First-principles data

Formula  Case  Method  Remark  Result
CCCHCHO* → CCCHCO* + H* on Ir(100)  -  optB88-vdW//rev-vdW-DF2  the same calculation in rev-vdW-DF2 missed its lab check  activation barrier from the adsorbed reactant 0.59 eV
formation of HCO* and OH* from HCOOH* on molybdenum (110) precovered with N(CH<sub>3</sub>)<sub>2</sub> at an areal density of 2.7 × 10¹⁴ cm⁻²  1.12 nm² cell  RPBE//rev-vdW-DF2  -  activation barrier from the adsorbed reactant 0.16 eV; reverse activation barrier from the separately adsorbed products 1.69 eV; energy of the transition state less that on the clean surface, both relative to the gas 0.18 eV
the reaction Rh(CH2CHCHCH2)(Cp)* → Rh(CH2CHCHCH2)* + (Cp)* on Rh(111) precovered with 5.7 NH per nm²  1.57 nm² cell  rev-vdW-DF2  this method missed its lab check on clean surfaces' barriers; an adsorbate's ring lies on the surface, and has nearly left its metal; an adsorbed state may be short-lived  activation barrier from the adsorbed reactant 0.08 eV